First-principles data

Within r2SCAN, a Tc3ThB2(11-21) slab in P6/mmm is found to have a work function of 3.83 eV. a Ta7Zr10C16O2(0001) slab in P-3m1 was studied in r2SCAN, where its work function equals 5.18 eV. Within r2SCAN, the (201) surface of MnCo2B in Pnma is found to have a work function of 4.40 eV. The (10-15) surface of ZrMoN2 in P63/mmc was studied in r2SCAN, where its work function equals 3.72 eV.